Computed values

Task: estimate the LDA result for B4FeMnW4 (P4/m).
Answer: electronic DOS in a window of about ±0.2 eV centered on the Fermi energy 0.556 states/eV per atom, spin polarization around the Fermi energy -8.19 % and largest on-site spin moment 1.440 μB

Q: What does PBEsol give for TeY (P-6m2) (+2.25% biaxial strain parallel to (0001))?
A: The electronic DOS in a window of about ±0.2 eV centered on the Fermi energy is 1.365 states/eV per atom, the mean Fermi velocity ⟨vF⟩ is 2.644 10⁵ m/s, the E(ε) − E(0) is 9.249 meV atom⁻¹ and the average in-plane stress (σxx + σyy)/2 (tensile > 0) is 2.215 GPa.

Q: What does PBE give for PtNi3Si4 (Pm)?
A: The electronic DOS in a window of about ±0.2 eV centered on the Fermi energy is 0.310 states/eV per atom.

Q: What does vdW-DF-cx give for ZrSnTe4 (P-3m1) (-0.5% biaxial strain in the (0001) plane)?
A: The electronic DOS in a window of about ±0.2 eV centered on the Fermi energy is 0.333 states/eV per atom.

Task: estimate the PBE result for Co3FeNi3Pd (P4mm).
Answer: electronic DOS in a window of about ±0.2 eV centered on the Fermi energy 1.032 states/eV per atom, spin polarization around the Fermi energy -68.13 % and largest on-site spin moment 2.714 μB

Q: What does TPSS give for CPbSnV (P3m1) (12 GPa)?
A: The electronic DOS in a window of about ±0.2 eV centered on the Fermi energy is 0.707 states/eV per atom.

Task: estimate the WC result for rock-salt LaP (shear strain of +3.6% between the [110] and [001] directions) (remark: doubtful).
Answer: electronic DOS in a window of about ±0.2 eV centered on the Fermi energy 0.115 states/eV per atom

Q: What does TPSS give for LiLaZn4Ge4 (P4mm) (-1.5% uniaxial strain along [110])?
A: The electronic DOS in a window of about ±0.2 eV centered on the Fermi energy is 0.180 states/eV per atom.

Task: estimate the MS2 result for WMoRu5Ir (Amm2).
Answer: electronic DOS in a window of about ±0.2 eV centered on the Fermi energy 0.783 states/eV per atom

Q: What does WC give for AuNiO2 (P-4m2)?
A: The electronic DOS in a window of about ±0.2 eV centered on the Fermi energy is 0.683 states/eV per atom.

Q: What does PW91 give for FeB-type SiTi (7.5 GPa)?
A: The electronic DOS in a window of about ±0.2 eV centered on the Fermi energy is 0.280 states/eV per atom.

Q: What does AM05 give for Ge2TiZr (Amm2) (-2% biaxial strain parallel to (001))?
A: The electronic DOS in a window of about ±0.2 eV centered on the Fermi energy is 0.386 states/eV per atom.

Q: What does MS2 give for CSiTaV (R3m) (+2.25% biaxial strain parallel to (0001))?
A: The electronic DOS in a window of about ±0.2 eV centered on the Fermi energy is 0.823 states/eV per atom and the mean Fermi velocity ⟨vF⟩ is 3.709 10⁵ m/s.

Q: What does PBEsol give for CGe4Si3Sn2 (R3m)?
A: The electronic DOS in a window of about ±0.2 eV centered on the Fermi energy is 0.138 states/eV per atom.

Task: estimate the PBEsol result for Cu3Bi2 (P-3m1).
Answer: electronic DOS in a window of about ±0.2 eV centered on the Fermi energy 0.412 states/eV per atom

Q: What does PBE give for VNbS4 (Cmmm)?
A: The electronic DOS in a window of about ±0.2 eV centered on the Fermi energy is 0.654 states/eV per atom.

Task: estimate the optB86b-vdW result for Cu3FeZr2 (R-3m) (keeping the Zr2FePt3 lattice).
Answer: electronic DOS in a window of about ±0.2 eV centered on the Fermi energy 1.237 states/eV per atom, spin polarization around the Fermi energy -24.42 % and largest on-site spin moment 2.030 μB

Q: What does r2SCAN give for SiSn (I-4m2) (at 4 GPa)?
A: The electronic DOS in a window of about ±0.2 eV centered on the Fermi energy is 0.365 states/eV per atom and the mean Fermi velocity ⟨vF⟩ is 13.08 10⁵ m/s.

Q: What does LDA (VWN) give for CoCuPd (P-3m1)?
A: The electronic DOS in a window of about ±0.2 eV centered on the Fermi energy is 0.954 states/eV per atom, the spin polarization around the Fermi energy is -61.64 % and the largest on-site spin moment is 1.702 μB.

Task: estimate the r2SCAN+D3(BJ)-ATM result for ClNV (Cmmm).
Answer: electronic DOS in a window of about ±0.2 eV centered on the Fermi energy 0.191 states/eV per atom, spin polarization around the Fermi energy 40.36 % and largest on-site spin moment 1.008 μB

Q: What does PBE give for a free-standing 2D crystal of HfSe4Sn (keeping the TiSnSe4 lattice)?
A: The electronic DOS in a window of about ±0.2 eV centered on the Fermi energy is 0.175 states/eV per atom.

Q: What does RPBE give for LaTl2 (P63/mmc)?
A: The electronic DOS in a window of about ±0.2 eV centered on the Fermi energy is 0.602 states/eV per atom.

Task: estimate the PBE result for SnGe (I-4m2) (+3.6% uniaxial strain along [110], other dimensions held).
Answer: electronic DOS in a window of about ±0.2 eV centered on the Fermi energy 0.488 states/eV per atom, mean Fermi velocity ⟨vF⟩ 11.82 10⁵ m/s and σ_uniaxial (tensile > 0) 3.598 GPa

Q: What does PBE give for CMoNNb (R3m) (-2% biaxial strain parallel to (0001))?
A: The electronic DOS in a window of about ±0.2 eV centered on the Fermi energy is 0.360 states/eV per atom, the mean Fermi velocity ⟨vF⟩ is 5.491 10⁵ m/s, the E(ε) − E(0) is 15.55 meV atom⁻¹ and the average in-plane stress (σxx + σyy)/2 (tensile > 0) is -11.40 GPa.

Q: What does PBEsol give for BiNd2O2 (I4/mmm) (+1% biaxial strain parallel to (001))?
A: The electronic DOS in a window of about ±0.2 eV centered on the Fermi energy is 2.201 states/eV per atom, the spin polarization around the Fermi energy is 93.24 %, the largest on-site spin moment is 2.897 μB, the E(ε) − E(0) is 1.473 meV atom⁻¹ and the average in-plane stress (σxx + σyy)/2 (tensile > 0) is 1.334 GPa.

Task: estimate the SCAN result for SrGa2 (P6/mmm) (-4.5% uniaxial strain along [1-100]).
Answer: electronic DOS in a window of about ±0.2 eV centered on the Fermi energy 0.387 states/eV per atom, mean Fermi velocity ⟨vF⟩ 6.245 10⁵ m/s and σ_uniaxial (tensile > 0) -5.739 GPa

Task: estimate the r2SCAN result for Se4TaV (P-6m2) (+1.6% biaxial strain in (0001), no Poisson relaxation).
Answer: electronic DOS in a window of about ±0.2 eV centered on the Fermi energy 0.497 states/eV per atom, spin polarization around the Fermi energy 19.42 % and largest on-site spin moment 1.198 μB

Task: estimate the WC+SOC result for WP (P-6m2).
Answer: electronic DOS in a window of about ±0.2 eV centered on the Fermi energy 0.404 states/eV per atom and mean Fermi velocity ⟨vF⟩ 6.462 10⁵ m/s

Q: What does PBEsol give for CHf4P3 (Pmmm)?
A: The electronic DOS in a window of about ±0.2 eV centered on the Fermi energy is 0.371 states/eV per atom.

Q: What does PW91 give for GaKOSe (Pmm2)?
A: The electronic DOS in a window of about ±0.2 eV centered on the Fermi energy is 0.199 states/eV per atom and the mean Fermi velocity ⟨vF⟩ is 3.876 10⁵ m/s.

Task: estimate the r2SCAN result for CoMnPt (P3m1).
Answer: electronic DOS in a window of about ±0.2 eV centered on the Fermi energy 0.722 states/eV per atom, mean Fermi velocity ⟨vF⟩ 4.165 10⁵ m/s, spin polarization around the Fermi energy -62.78 % and largest on-site spin moment 3.826 μB

Q: What does PBE+SOC give for AgW2 (Fmmm) (uniaxially strained by -1.5% along [100])?
A: The electronic DOS in a window of about ±0.2 eV centered on the Fermi energy is 0.685 states/eV per atom and the mean Fermi velocity ⟨vF⟩ is 4.623 10⁵ m/s.